Computed values

formula	system	theory	remark	permeation activation energy E_P (maximum along the most favorable pathway through the glass, measured from the free gas) [eV]	diffusion barrier (highest point on the lowest-barrier path through the glass, relative to the lowest-energy site) [eV]
MgSiO₃ in the amorphous state	one Ne atom, at one cell's bottleneck, in a ring of 1 Mg, 4 Si and 5 O atoms, centred 1.77 Å from the nearest atom of the undisturbed glass, closest contact Ne to O 2.28 Å	r2SCAN on r2SCAN+rVV10 geometries	not checked against measurements; a learned potential made the glass	1.87	1.78